## Ga₂S₂Se₂Zn (space group C2, no. 5), at T = 300 K
r2SCAN results
frequency at which the normalised accumulated lattice thermal conductivity for 100 nm crystallites reaches 50%: 56 cm-1
frequency at which the normalised accumulated lattice thermal conductivity for 100 nm crystallites reaches 90%: 105 cm-1

## CuIn2PS2 (space group I-4m2), at 600 K
r2SCAN results
lattice contribution to the thermal conductivity along a within one grain of size 100 nm: 2.2 W/m-K
lattice thermal conductivity κ_L of an individual 100 nm crystallite along the b axis: 2.2 W/m-K
intragrain lattice thermal conductivity along c for a grain size of 100 nm: 1.4 W/m-K

## barium disulfide (BaS₂) (space group Immm, no. 71)
r2SCAN and r2SCAN+rVV10 results
highest longitudinal-optic (LO) polar mode frequency: 233 cm-1

## AlS₃Y (space group Pnma, no. 62), at T = 600 K
r2SCAN results
ω at 50% κ_ph accumulation: 63 cm-1
ω at 90% κ_ph accumulation: 277 cm-1

## L10 iron platinum (space group P4/mmm, no. 123), at T = 300 K
r2SCAN results
median mean free path of heat-carrying phonons: 16 nm
thermal-conductivity-weighted median phonon group velocity: 2.3 km s⁻¹
median τ of heat-carrying phonons: 6.2 ps

## B₂MgMnO₅ (space group P1̄, no. 2), at T = 300 K
r2SCAN+U results
median mean free path of heat-carrying phonons: 27 nm
thermal-conductivity-weighted median phonon group velocity: 3.6 km s⁻¹
median τ of heat-carrying phonons: 5.5 ps

## YPSe3S (space group P-1), electrons
r2SCAN+SOC results
peak τ-scaled power factor σS²/τ at room temperature: 7.9 ×10¹⁰ W/(m K² s)
peak τ-scaled power factor σS²/τ at 600 K: 18 ×10¹⁰ W/(m K² s)
peak τ-scaled power factor σS²/τ at 900 K: 28 ×10¹⁰ W/(m K² s)

## AsCuO₄ (space group C2/m, no. 12), at T = 300 K
r2SCAN+rVV10 results
phonon thermal conductivity (κ_ph): 45 W/m-K
isotopically pure lattice thermal conductivity: 46 W/m-K
phonon thermal conductivity κ_ph in grains of size 100 nm: 26 W/m-K
lattice thermal diffusivity: 17 mm²/s
constant-volume heat capacity: 2.73 MJ/(m³ K)
heat-capacity-weighted anharmonic linewidth-to-frequency ratio in percent: 0.86

## Ca2GaSbO6 (space group P21/c)
r2SCAN results
remark: without LO-TO splitting
highest Γ-point phonon frequency: 748 cm-1

## α-BiClO₃Se, conduction-band electrons
r2SCAN+SOC results
Seebeck coefficient at 600 K and a carrier concentration of 1e+18 cm⁻³: -734 μV/K
Seebeck coefficient at 600 K and a carrier concentration of 1e+19 cm⁻³: -536 μV/K
Seebeck coefficient at 600 K and a carrier concentration of 1e+20 cm⁻³: -339 μV/K
Seebeck coefficient at 600 K and a carrier concentration of 1e+21 cm⁻³: -151 μV/K

## Ag₂CaO₄ (space group I4₁/a, no. 88), at T = 300 K
r2SCAN results
lattice contribution to the thermal conductivity along a within one grain of size 100 nm: 6.5 W/m-K
lattice thermal conductivity κ_L of an individual 100 nm crystallite along the b axis: 6.5 W/m-K
intragrain lattice thermal conductivity along c for a grain size of 100 nm: 7.6 W/m-K

## ZrTi2O6 (space group Cm), holes
r2SCAN+SOC results
peak τ-scaled power factor σS²/τ at room temperature: 25 ×10¹⁰ W/(m K² s)
peak τ-scaled power factor σS²/τ at 600 K: 30 ×10¹⁰ W/(m K² s)
peak τ-scaled power factor σS²/τ at 900 K: 32 ×10¹⁰ W/(m K² s)

## AgAu₄Mg₂Zn (space group P4/mmm, no. 123)
r2SCAN results
maximum phonon energy: 33 meV

## Mn₂O₇PV (space group Cm, no. 8)
r2SCAN+U and HSE06 results
stiffness matrix element C46: 2.5 GPa

## ClO₃SeSm (space group Pnma, no. 62)
r2SCAN results
formation energy per atom: -2.20 eV atom⁻¹

## CaO₆Sr₂Te (space group P2₁/c, no. 14)
r2SCAN results
vibrational contribution to the free energy at 50 K: 61 meV/atom
vibrational contribution to the free energy at 100 K: 59 meV/atom
vibrational contribution to the free energy at 200 K: 48 meV/atom
vibrational contribution to the free energy at 298 K: 29 meV/atom
vibrational contribution to the free energy at 600 K: -65 meV/atom
vibrational contribution to the free energy at 1000 K: -247 meV/atom